{"compound": "hexagonal Ru (ruthenium)", "space_group": "#194", "system": "randomly distributed P_Ru substitutional defects, 6.2 defects per 100 lattice sites", "method": "r2SCAN on PBEsol geometries", "rough share of the projected density of states at the Fermi level (on Ru) [%]": 99, "rough share of the projected density of states at the Fermi level (on P) [%]": 1}
{"compound": "gas-phase reaction SiMe3(OEt) + HF → SiMe3F + EtOH", "method": "PBE0-D3(BJ)", "remark": "not checked against measurements; the barrier from the reactants' complex may be much higher", "activation enthalpy at 298 K (one step, from separated reactants) [kJ/mol]": 66.3, "activation entropy at 298 K and 1 bar (one step, from separated reactants) [J/(mol K)]": -151}